When the (131) surface of Sc5Sn in Cmmm is calculated with r²SCAN, the electron work function is 3.7 eV.

When BaPt5Si12 in C2/m is calculated with r²SCAN, the density is 7.87 g/cm³, the signed distance to the hull of all other phases (positive above) is 9 meV/atom, the E_coh is 5.31 eV atom⁻¹ and the DOS(E_F) is 0.17 per eV per atom.

When YPdSn in P-62m is calculated with r²SCAN, the net magnetic moment μ is 0.0 μB per atom.

When Lu3BiSe2 in P-3m1 is calculated with r2SCAN+rVV10, the net magnetic moment μ is 0.0 μB per atom.